Computed values

1. H-terminated Si(111) (one H per surface Si) after addition of 5.2 HF per nm², recoil ejection of SiF3 from the surface, outward momentum normal to the surface imparted to the entire SiF3 moiety, attached via 1 Si–Si bond with its Si lying 1.13 Å beneath the topmost atom, 1.15 nm² simulation cell, 0 K: PBEsol on r²SCAN geometries (remark: the same calculation in r2SCAN missed its lab check on differences between elements' cohesive energies) frozen-fragment dissociation energy for loss of neutral SiF3 3.48 eV